1. otherwise clean Si(001)-2×1, reaction GaCH3* → Ga* + CH3* (decomposition of an adsorbed fragment; the group's CH3 moves to a surface Si atom that is two bonds from its site) bridging the two atoms of one dimer (Si and Si), 2.36 nm² cell: r2SCAN+rVV10 (remark: the initial surface has a lower form; the surface rearranged as it relaxed) zero-point correction to the reaction energy 0.03 eV
2. otherwise passivated Si(110):H surface, reaction SiCl3* + H* → SiCl2* + HCl(g) (elimination from an adsorbed fragment; the group's Cl leaves with the other site's H, and its Si atom bonds to that site) at two bonded surface atoms (Ge-SiCl3 and Ge-H), 1.25 nm² supercell: r2SCAN+rVV10 zero-point correction to the reaction energy (to the separated products) -0.06 eV